First-principles data

Q: What does transition-state theory on rev-vdW-DF2//r2SCAN+rVV10 (no better than guessing on published processes) give for the initial uptake of dichlorobis(cyclopentadienyl)hafnium with no inhibitor on clean Co(0001) vs. amorphous SiO2 with 4.1 OH/nm² (precursor supplied at 10 Pa) (remark: this method missed its lab check on sticking probabilities; first steps on ideal surfaces, not a film's selectivity; one patch of a glass that a learned potential made; the reference surface relaxed to a lower form; the slab has a lower form; this approach missed its lab check on selectivity; uptake on Co(0001) may be too high; uptake on SiO2 may be too low)?
A: The decadic logarithm of the uptake rate ratio r(Co(0001))/r(SiO2) at 150 °C is 3.9, the decadic logarithm of the uptake rate ratio r(Co(0001))/r(SiO2) at 250 °C is 4.5 and the decadic logarithm of the uptake rate ratio r(Co(0001))/r(SiO2) at 350 °C is 4.9.